[HSE06] GaN (gallium mononitride), Li–Sn complex (LiGa–SnGa), charge 0, spin 1/2, about C1 symmetry, nucleus: Ga with 4 N at 1.92 to 1.95 Å, 1.95 Å from the atom with the most spin (remark: the isotropic part lacks core polarization): isotropic hf interaction constant a of ⁶⁹Ga = -93.9 MHz, dipolar hyperfine coupling T(⁶⁹Ga) (A∥ = A_iso + 2T) = 2.58 MHz